DFT (PBEsol) predicts that YInSe2 (R3m, rhombohedral) has a calculated Eg of 0.22 eV.